| crystal | symmetry | method | remark | result |
|---|---|---|---|---|
| lithium niobite (0001) on a MgBe2N2 (0001) substrate | - | r²SCAN+rVV10 | - | ideal work of separation (W_sep) 1.13 J/m^2; shortest interatomic distance across the interface 1.92 Å; interface dipole barrier -2.79 eV |
| ytterbium on AlGaSb2 (110) | - | r²SCAN with HSE06 band edges | this method failed a lab check: a barrier's change between two contacts on one III–V crystal; this method failed a lab check: a barrier's change between two nitrides or other such compounds on Si or Ge | Schottky barrier to the conduction band 0.332 eV; Schottky barrier to the valence band 0.516 eV |
| magnesium germanide (110) grown on cubic zinc sulfide (110) | - | r²SCAN+rVV10 with HSE06 band edges | - | valence band offset of the film with respect to the substrate 2.28 eV; conduction band offset of the film with respect to the substrate -0.703 eV |
| platinum (111) on a calcium carbonate (10-14) substrate | - | r²SCAN+rVV10 | this method failed a lab check: work of separation | ideal work of separation (W_sep) 0.763 J/m^2 |
| zinc gallium selenide (001) grown on strontium oxide (100), fit 2 | - | r²SCAN+rVV10 with HSE06 band edges | - | valence band offset of the film with respect to the substrate 0.659 eV; conduction band offset of the film with respect to the substrate -1.69 eV |
| molybdenum monocarbide (10-10) on a gallium antimonide (100) substrate | - | r²SCAN+rVV10 | - | shortest interatomic distance across the interface 2.15 Å |
| SiGe (110) on an indium antimonide (110) substrate | - | r²SCAN+rVV10 | - | ideal work of separation (W_sep) 1.44 J/m^2; shortest interatomic distance across the interface 2.55 Å; interface dipole barrier 0.836 eV |
| ceria (110) on a calcium titanate (001) substrate | - | r²SCAN+rVV10 | - | ideal work of separation (W_sep) 1.22 J/m^2; shortest interatomic distance across the interface 2.33 Å; interface dipole barrier -0.230 eV |
| Ca3Lu4O9 | R32 | r²SCAN | - | ΔH_f -3.50 eV per atom |
| magnesium selenide (100) on a titanium dioxide (112) [I41/amd] substrate | - | r²SCAN+rVV10 | - | ideal work of separation (W_sep) 1.16 J/m^2; shortest interatomic distance across the interface 1.99 Å; interface dipole barrier -0.820 eV |
| tungsten carbide (10-11)/CaCd2P2 (0001) | - | r²SCAN+rVV10 with HSE06 band edges | this method failed a lab check: a barrier's change between two metals on one substrate | Schottky barrier to the conduction band 0.534 eV; Schottky barrier to the valence band 1.08 eV |
| silver (111) on a GeAsSe (001) substrate | - | r²SCAN+rVV10 | this method failed a lab check: work of separation | ideal work of separation (W_sep) 0.661 J/m^2 |
| copper (111)/1L platinum ditelluride junction | - | r²SCAN+rVV10 with HSE06 band edges | this method failed a lab check: a barrier's change between two contacts, against spectra | Schottky barrier to the conduction band 0.820 eV; Schottky barrier to the valence band -0.169 eV |
| Ru3W/a-HfO2 interface | - | r²SCAN with HSE06 band edges | a learned potential made the glass; doubtful | Schottky barrier to the valence band 3.54 eV |
| bismuth silicon oxide (110) on a boron (11-20) substrate | - | r²SCAN+rVV10 | - | ideal work of separation (W_sep) 2.48 J/m^2; shortest interatomic distance across the interface 1.42 Å; interface dipole barrier -0.799 eV |
| Ir3Si/a-Al2O3 interface | - | r²SCAN | a learned potential made the glass | work function Φ of the detached electrode 5.01 eV; unrelaxed W_ad 1.43 J/m^2 |
| Fm-3m HgF2(111) on P63/mmc MoSe2(0001) | - | r²SCAN+rVV10 with HSE06 band edges | - | valence band offset of the film with respect to the substrate -2.28 eV; conduction band offset of the film with respect to the substrate -1.20 eV |
| Sb in Cu | - | r²SCAN | - | SFE change per unit solute content -7.46 mJ/m² per at.%; stacking fault energy at zero solute concentration 51.1 mJ/m²; solute relaxation volume 11.6 Å^3 |
| barium chloride (100) on a zinc telluride (110) substrate | - | r²SCAN+rVV10 | - | ideal work of separation (W_sep) 0.397 J/m^2; shortest interatomic distance across the interface 2.41 Å; interface dipole barrier -0.368 eV |
| titanium diantimonide (112) on a ruthenium (0001) substrate | - | r²SCAN+rVV10 | - | ideal work of separation (W_sep) 3.16 J/m^2; shortest interatomic distance across the interface 2.60 Å; Φ(film) − Φ(substrate) -0.632 eV |
| Pm-3m RuAl(110) on P63/mmc SrAgP(10-10) | - | r²SCAN+rVV10 with HSE06 band edges | this method failed a lab check: a barrier's change between two metals on one substrate | Schottky barrier to the conduction band 0.837 eV; Schottky barrier to the valence band 0.106 eV |
| cubic zirconia (110) grown on InGaSb2 (112) [zincblende (110)] | - | r²SCAN+rVV10 with HSE06 band edges | - | valence band offset of the film with respect to the substrate -3.58 eV; conduction band offset of the film with respect to the substrate 1.30 eV |
| P63/mmc Ta3AlC2(0001) on Fm-3m PbS(111) | - | r²SCAN+rVV10 | this method failed a lab check: work of separation | ideal work of separation (W_sep) 2.06 J/m^2 |
| CuBSe2 (110) on a barium stannate (110) substrate | - | r²SCAN+rVV10 | - | ideal work of separation (W_sep) 1.31 J/m^2; shortest interatomic distance across the interface 1.35 Å; interface dipole barrier 0.658 eV |
| Fm-3m LaP(100) on P42/mnm SnO2(100) | - | r²SCAN+rVV10 with HSE06 band edges | - | valence band offset of the film with respect to the substrate 3.47 eV; conduction band offset of the film with respect to the substrate 0.696 eV |
| BaGeS3 | P21/c | HSE | - | theoretical E_gap 3.46 eV |
| SrTl (110) on a Sm2O2Se (01-11) substrate | - | r²SCAN+rVV10 | this method failed a lab check: work of separation | ideal work of separation (W_sep) 0.845 J/m^2 |
| zinc gallium telluride (100) on a cubic germanium telluride (100) substrate | - | r²SCAN+rVV10 | - | ideal work of separation (W_sep) 0.300 J/m^2; shortest interatomic distance across the interface 2.67 Å; interface dipole barrier 0.950 eV |
| MgAg (100)/silicon carbide (110) [F-43m] | - | r²SCAN+rVV10 with HSE06 band edges | this method failed a lab check: a barrier's change between two metals on one substrate | Schottky barrier to the conduction band 0.710 eV; Schottky barrier to the valence band 1.51 eV |
| 2L 1T-TaS2 | - | r²SCAN+rVV10 | - | out-of-plane interlayer stiffness 72.8 GPa/nm; interlayer shear stiffness 23.6 GPa/nm; vertical distance between the layers' facing surface atoms 2.94 Å |
| Y2MoO6 (100) on a calcium fluoride (110) substrate | - | r²SCAN+rVV10 | - | ideal work of separation (W_sep) 0.891 J/m^2; shortest interatomic distance across the interface 2.19 Å; interface dipole barrier 1.98 eV |
| holmium on Ga2AsP (001) | - | r²SCAN with HSE06 band edges | this method failed a lab check: a barrier's change between two contacts on one III–V crystal; this method failed a lab check: a barrier's change between two nitrides or other such compounds on Si or Ge; 4f levels left out | Schottky barrier to the conduction band 0.437 eV; Schottky barrier to the valence band 1.37 eV |